formula	method	remark	longest C–H bond in the adsorbed species [Å]	longest Ti–Cl bond in the adsorbed species [Å]
Ti(CH2)Cl3 on the Si/Ti-terminated (0001) surface of Ti5Si3	rev-vdW-DF2	the program warned about an electronic state	1.17	2.50